{"formula": "an extra B atom in amorphous TiN", "case": "in one cell, at the most stable site, with nearby atoms N 1.48, Ti 2.23, Ti 2.43, Ti 2.44, Ti 2.48, Ti 2.58, Ti 2.63, Ti 2.67, Ti 2.83 Å away", "xc": "DFT (r2SCAN)", "remark": "a learned potential made the glass", "lowest of the three normal-mode frequencies of boron in a rigid host [1/cm]": 364, "rigid-host ν_vib(B) for the middle of the three modes [1/cm]": 469, "frequency of the highest of three localized B vibrations with the host held fixed [1/cm]": 818}